Computed values

| Formula | Functional | Remark | Result |
|---|---|---|---|
| Ti monomer on Al(100) | r2SCAN+rVV10 | functionals disagree on its spin | distance to the nearest Al atom (at the easiest hop's saddle) 2.54 Å; height above the clean surface's outermost atom (at the easiest hop's saddle) 1.68 Å; magnitude of its Hirshfeld spin moment (at the easiest hop's saddle) 2.04 μB |
| a single Cl adatom on bare NiAl(110) | r2SCAN+rVV10 | - | distance to the nearest Al atom (at its lowest site) 2.31 Å; height above the clean surface's outermost atom (at its lowest site) 1.72 Å; Bader charge (at its lowest site) -0.73 e; magnitude of its Hirshfeld spin moment (at its lowest site) 0.00 μB |